DFT results

* bare C54-TiSi2(001), surface Ti atom (bonded to 8 Si, and to N of the adsorbate; 0.1 Å below the adsorbate-free surface's top heavy atom) beside reacted NO (split into N (on Si and Ti) and O (on Si and Ti)), coverage 0.64 per nm²: r²SCAN ΔSCF on r²SCAN+rVV10 geometries (remark: its lab check passed, but had no case like this; the thin slab distorts; the surface is metastable, as it has a lower form; its calibration, in a metal, may not carry over; other products may be lower) Ti 2p3/2 BE (vs. E_F, one-point calibration to experiment) 453.78 eV
* clean TiN(100), surface Ti atom (bonded to 5 N, and to C of the adsorbate; 0.1 Å below the adsorbate-free surface's top heavy atom; one of 2 alike) beside intact adsorbed CoCp(CO)2, coverage 0.86 × 10¹⁴ cm⁻²: PBEsol ΔSCF on r²SCAN+rVV10 geometries (remark: its lab check passed, but had no case like this; partly dissociated, with a bond stretched by over 18%; its calibration, in a metal, may not carry over) Ti 2p3/2 BE (vs. E_F, one-point calibration to experiment) 454.83 eV